With MACE-MPA-0 (machine-learned potential), we obtain for YNi4InAl2 (R-3m) a mean atomic volume of 15.9 Å³/atom.
Calculations on V4TaC5 (I4/m) with HSE06 yield an average DOS within approximately ±0.2 eV of the Fermi level of 0.415 states/eV per atom.